Formula; Space group; Method; m*_DOS,h (HSE06) [mₑ]
HgInPSe; R3m; HSE06 with spin-orbit coupling where it matters, at 300 K; 0.40
CuAl3P2Se2; P-4m2; HSE06 with spin-orbit coupling where it matters, at 300 K; 1.30
Ba₂SiTe₄; P2₁/m; HSE06 with spin-orbit coupling where it matters, at 300 K; 0.60
AgAsO₃; R3̄; HSE06 with spin-orbit coupling where it matters, at 300 K; 7.61
BaTe₃; P4̄2₁m; HSE06 with spin-orbit coupling where it matters, at 300 K; 4.25
CuAu-I ordered InGaAs2; P-4m2; HSE06 with spin-orbit coupling where it matters, at 300 K; 0.31
Al₂CdSe₄; Fd3̄m; HSE06 with spin-orbit coupling where it matters, at 300 K; 2.60
InSbSe; Pnma; HSE06 with spin-orbit coupling where it matters, at 300 K; 0.86
alpha-GeTe; R3m; HSE06 with spin-orbit coupling where it matters, at 300 K; 0.83
IrSbSe₄; C2/m; HSE06 with spin-orbit coupling where it matters, at 300 K; 0.76
Cd₄SeTe₃; P4̄3m; HSE06 with spin-orbit coupling where it matters, at 300 K; 0.86
CuS₃Ta; Pnma; HSE06 with spin-orbit coupling where it matters, at 300 K; 2.83
Ga₄Sb₂SnTe; I4̄2m; HSE06 with spin-orbit coupling where it matters, at 300 K; 0.48
AlSiTe₃; P3̄1m; HSE06 with spin-orbit coupling where it matters, at 300 K; 0.77
In₂SnTe₄; I4̄; HSE06 with spin-orbit coupling where it matters, at 300 K; 1.83
Cu₂MgS₄Si; Pmn2₁; HSE06 with spin-orbit coupling where it matters, at 300 K; 1.43